First-principles data

Formula  Space group  Case  Method  Result  observed
ordered Hg0.5Cd0.5Se  P3m1  in the HgMgSe2 lattice  DFT (PBE)  lowest zone-centre optic mode frequency (negative when imaginary) 20.37 cm^-1  -
MnFeCo6  P4/mmm  -  PET-OMat-S (machine-learned potential)  lowest zone-centre optic mode frequency (negative when imaginary) 148.7 cm^-1  -
cubic RuTe2  -  +3% (001) biaxial strain, out-of-plane dimension fixed  DFT (PBE)  lowest zone-centre optic mode frequency (negative when imaginary) 92.27 cm^-1  -
antifluorite K2Se  -  in the K2S lattice  WC  lowest zone-centre optic mode frequency (negative when imaginary) 138.8 cm^-1  -
ordered Cd1.5Zn1.5P2  P-42m  -  PET-OMat-S (machine-learned potential)  lowest zone-centre optic mode frequency (negative when imaginary) -52.94 cm^-1  -
Au3InGa2C3  P-62m  -  PET-MAD-S 1.6 (machine-learned potential)  lowest zone-centre optic mode frequency (negative when imaginary) 17.46 cm^-1  -
ordered Sc0.75Al0.25N  P4/mmm  -  DFT (PBEsol)  lowest zone-centre optic mode frequency (negative when imaginary) 79.24 cm^-1  -
KYZr2O6  P4/mmm  -  MACE-MPA-0 (machine-learned potential)  lowest zone-centre optic mode frequency (negative when imaginary) -168.5 cm^-1  -
SnWO5  Cc  -  PET-OMat-S (machine-learned potential)  lowest zone-centre optic mode frequency (negative when imaginary) 83.28 cm^-1  -
Cu2O  Pn-3m  +1.2% biaxial strain parallel to (001)  DFT (PBEsol)  lowest zone-centre optic mode frequency (negative when imaginary) 63.49 cm^-1  -
Hg2Zn4Se3Te3  P3m1  shear strain of +4.5% between the [11-20] and [0001] directions  Stillinger-Weber (force field)  lowest zone-centre optic mode frequency (negative when imaginary) 25.17 cm^-1  -
Cs6O2BrI  P4/mmm  -  DFT (PBE)  lowest zone-centre optic mode frequency (negative when imaginary) -62.70 cm^-1  -
Ge3C  P3m1  -  GFN1-xTB (tight binding)  lowest zone-centre optic mode frequency (negative when imaginary) -461.2 cm^-1  -
NiAs-type MnSe  P63/mmc  +0.5% uniaxial strain along [1-100]  DFT (PBE)  lowest zone-centre optic mode frequency (negative when imaginary) 77.35 cm^-1  -
KFeHf2O6  Pmmm  -  PET-OMat-S (machine-learned potential)  lowest zone-centre optic mode frequency (negative when imaginary) 56.33 cm^-1  -
ScAl3C3  P63/mmc  -0.5% uniaxial strain along [0001]  r2SCAN meta-GGA  lowest zone-centre optic mode frequency (negative when imaginary) 55.59 cm^-1  -
Al2AsSb  R3m  -  PET-OMAD-S (machine-learned potential)  lowest zone-centre optic mode frequency (negative when imaginary) 57.48 cm^-1  -
4H-CdI2  -  -  PBE+D3(BJ)  lowest zone-centre optic mode frequency (negative when imaginary) 16.35 cm^-1; average electronic part of the relative permittivity 5.463; directionally averaged long-wavelength refractive index 2.337; ne − no -0.167  CdI2 (phase not stated): electronic permittivity = 4.6 (in the basal plane, infrared reflectivity), refractive index = 2.7 (at 600 nm), size of the birefringence = 0.3 (single crystal, at 400 nm, approximate, uniaxial negative, near absorption threshold)
Ti2CO2  I-4m2  in the Ge2CO2 lattice  PBE+D3(BJ)  lowest zone-centre optic mode frequency (negative when imaginary) 147.9 cm^-1  -
Zr2Au  I4/mmm  -  DFT (PBE)  lowest zone-centre optic mode frequency (negative when imaginary) 86.81 cm^-1  -
NaGe2  P-3m1  in the SrGe2 lattice  DFT (PBEsol)  lowest zone-centre optic mode frequency (negative when imaginary) 102.6 cm^-1  -
WMoAl10  P312  -  EAM (force field)  lowest zone-centre optic mode frequency (negative when imaginary) 46.17 cm^-1  -
BaPbZr2O6  Cm  -  DFT-LDA  lowest zone-centre optic mode frequency (negative when imaginary) -40.74 cm^-1  -
Hf3WO8  Amm2  -  PET-OMat-S (machine-learned potential)  lowest zone-centre optic mode frequency (negative when imaginary) 90.49 cm^-1  -